First-principles data

## orthorhombic Ag2 Ba1 S4 Sn1 (I222, #23)
HSE06 results
hole Fermi surface complexity factor (HSE06): 1.0
minimum effective mass of holes over all directions at the HSE06 level: 0.37 mₑ
mh* in the heaviest direction (HSE06): 0.79 mₑ
smallest HSE06 direct gap between the top two valence bands near the band edge: 1.76 eV
assured hole Fermi surface complexity factor (HSE06): 1.0
assured valence-band density of states effective mass at the HSE06 level: 0.48 mₑ

## orthorhombic B3 Nb1 Zr1 (Cmcm, #63)
linear response in r²SCAN results
total EPC strength: 0.18